First-principles data

## MnGeSe4 [P2/m]
PET-OMat-S (machine-learned potential) results
remark: doubtful: it includes the strain energy of another functional's geometry
formation energy: -0.33 eV per atom

## SnPt3S2Se6 [Pm]
r2SCAN+D3(BJ)+SOC results
remark: doubtful: it includes the strain energy of another functional's geometry
formation energy: -0.45 eV per atom